Calculated properties

compound	space group	system	method	remark	top optical phonon [cm⁻¹]
trigonal MgTlBiCl6	P312, No. 149	under biaxial strain of -2.4% in the (11-20) plane	r2SCAN	without LO-TO splitting	273
monoclinic Ac4N2S3	C2/m, No. 12	-	r2SCAN	without LO-TO splitting	533
monoclinic Ti10CdIn	C2/m, No. 12	-3% strain along [100], no Poisson relaxation	PBEsol	without LO-TO splitting	272
monoclinic Cd3BiClI2	Pm, No. 6	-	HSE12s	without LO-TO splitting	182